First-principles data

tetragonal Ni1 Pt12 Rh3 (space group P4/mmm, no. 123)
functional: DFT (r2SCAN)
DOS(E_F) (with SOC): 1.27 per eV per atom
atomisation energy per atom including spin-orbit effects: 5.17 eV/atom

Hg2NpBr4 (space group P-1)
functional: r2SCAN+U
magnetic moment on the neptunium atom: 3.79 μB

monoclinic calcium selenite (space group P21/c, no. 14)
functional: r2SCAN+rVV10
single-crystal elastic constant C46: -0.5 GPa

triclinic Dy1 P1 Se4 (space group P-1, no. 2)
functional: r2SCAN+rVV10 shifted to the HSE06 gap
remark: 4f levels left out
calculated excess of the optical onset over the energy gap: 0.44 eV
lowest photon energy with direct absorption coefficient α_dir ≥ 10 μm⁻¹: 3.12 eV
direct absorption coefficient at 589 nm: 0.60 per μm
ideal solar conversion efficiency of a 0.5 micron thick PV cell without phonon-assisted absorption: 14.9 %

rhombohedral Ce3 K1 Rb4 Se8 (space group R-3m, no. 166)
functional: r2SCAN+rVV10
Bader volume averaged over Rb sites: 29.3 Å3
Bader volume averaged over K sites: 19.4 Å3
Bader volume averaged over Ce sites: 20.6 Å3
Bader volume averaged over Se sites: 40.4 Å3

cubic Cu1 Pt6 Sn1 (space group Fm-3m, no. 225)
functional: DFT (r2SCAN)
remark: metallic, and in good metals electrons carry most of the heat
ratio of bulk modulus to shear modulus: 3.46
longitudinal sound velocity: 4.20 km s⁻¹
transverse wave speed c_T: 1.92 km s⁻¹
v_m: 2.16 km s⁻¹
Debye temperature T_D: 258 K
theoretical minimum κ_L: 0.72 W/(m K)

La4Cu6MnS10 (space group P-1)
functional: DFT (r2SCAN)
average electron effective mass: 5.80 m_0

orthorhombic Br2 Li1 Rb1 (space group Cmcm, no. 63)
functional: r2SCAN+rVV10
hydrostatic pressure coefficient of the energy gap: 48.9 meV/GPa
calculated change in band gap per unit volumetric strain: -0.89 eV
calculated dE_g^dir/d ln V: -0.89 eV
inverse volume compressibility: 18.3 GPa

Cu3Au-type TaIr3
functional: DFT (r2SCAN)
electric field gradient (EFG) V_zz at tantalum nuclei: 0.00 ×10²¹ V/m²

cubic Bi1 Hf1 (space group P213, no. 198)
functional: DFT (r2SCAN)
atomic volume: 24 Å3/atom

orthorhombic Ag1 Au1 Ba2 (space group Pmc21, no. 26)
functional: DFT (r2SCAN)
electric field gradient (EFG) V_zz at silver nuclei: 6.00 ×10²¹ V/m²
(V_xx − V_yy)/V_zz at the Ag site: 0.79

monoclinic Ba2 Cu2 Ir1 O6 (space group C2/m, no. 12)
functional: r2SCAN+U
energy above the convex hull: 72 meV atom⁻¹
crystal density: 7.31 g/cc
heat of formation with spin-orbit effects included: -1.675 eV/atom